Calculated properties

With DFT (PBEsol), we obtain for the scandium zirconium nitride Sc5ZrN4 (space group Cm, No. 8) a formation enthalpy of -1.68 eV/atom. Calculations on Gd2W3O12 (space group C2/c) with DFT (r2SCAN) yield a formation enthalpy of -2.84 eV/atom. Measurements on it find a formation enthalpy of -4607 kJ/mol (298 K). Calculations on Sn15RuTe16 (space group R3m) with r2SCAN+rVV10 yield a formation enthalpy of -0.22 eV/atom. With r2SCANh, we obtain for PbZn7Ga16Ge8N32 (space group I-42m) a formation enthalpy of -0.44 eV/atom. Calculations on the Sr-Bi compound SrBi2 (space group P21/m, No. 11) with r2SCAN+rVV10 yield a formation enthalpy of -0.73 eV/atom. Calculations on Sr23CuNb4O32 (space group Cm) with DFT (r2SCAN) yield a formation enthalpy of -2.94 eV/atom. Calculations on Si53As (space group F-43m, No. 216) with hybrid DFT (HSE06) yield a formation enthalpy of 0.01 eV/atom. Calculations on the silver indium aluminum sulfide Ag7InAl8S16 (space group I-4, No. 82) with DFT (r2SCAN) yield a formation enthalpy of -0.88 eV/atom. Calculations on SrTiGeO5 (space group P21/c, No. 14) with r2SCAN+rVV10 yield a formation enthalpy of -2.92 eV/atom. Calculations on the Mg-Zn compound Mg3Zn11 (space group Immm, No. 71) with DFT (r2SCAN) yield a formation enthalpy of -0.06 eV/atom. With r2SCAN+rVV10, we obtain for Sb(N3)3 (space group R-3) a formation enthalpy of 0.56 eV/atom. Calculations on CdIn4As4S (space group R3m, No. 160) with DFT (r2SCAN) yield a formation enthalpy of -0.46 eV/atom.